Simulation summary

formula; space group; functional; result
CuGa3Cr8Se16; P-4m2; r²SCAN; magnetic moment at the Cu site -0.09 Bohr magnetons
La2HfO5; Pnma; r²SCAN; "O 2p electron count per atom (filled states) 4.8; centroid of the occupied O 2p PDOS (E_VBM = 0) -1.51 eV"